* SrIrCoSi2 (#119), (100) surface plane, 6.0 Å thick film: r²SCAN work function φ 3.8 eV
* Au8Ag3Ga2 (#65), (110) surface plane, 20.9 Å thick film: GGA-PBEsol work function φ 4.7 eV
* Ti2Pt2InBi (#122), (110) surface plane, 4.4 Å thick film: GGA-PBEsol work function φ 4.2 eV
* LaAuAs (#156), (11-20) surface plane, 11.0 Å thick film: GGA-PBEsol work function φ 4.1 eV
* MnNi3Zn2 (P-3m1), (10-10) surface, 7.0 Å film: HSE12 (remark: doubtful) work function φ 4.2 eV
* Ti4Ru5Ge (P4/mmm), (101) surface, 9.0 Å film: HSE work function φ 3.6 eV
* NbCo (#62), (010) surface plane, 4.0 Å thick film: HSE work function φ 4.6 eV
* LuZn2 (#74), (110) surface plane, 7.3 Å thick film: r²SCAN work function φ 3.5 eV
* CoTeI, two-dimensional crystal: WC work function φ 4.9 eV
* SnAu, (110) film, about 15 Å thick: sX-LDA work function φ 4.4 eV
* Sr2Ag (#62), (100) surface plane, 8.8 Å thick film: HISS work function φ 2.6 eV
* Co8Cu (#139), (001) surface plane, 7.0 Å thick film: GGA-PBEsol work function φ 4.8 eV
* Hf4AlC2Te (#187), (11-20) surface plane, 5.0 Å thick film: GGA-PBEsol work function φ 3.8 eV
* BaLaSi2 (#63), (100) surface plane, 4.6 Å thick film: r2SCAN+rVV10 work function φ 2.9 eV
* Ta2RuN3 (P-62m), (10-10) surface, 8.9 Å film: HSE work function φ 4.6 eV
* MgZrRuRh (F-43m), (110) surface, 8.9 Å film: GGA-PBEsol work function φ 4.3 eV